Computed values

At the PBE level, an ultrathin sheet of TaS2 (isotropic in-plane strain of -1.2%) shows a workfunction of 5.98 eV.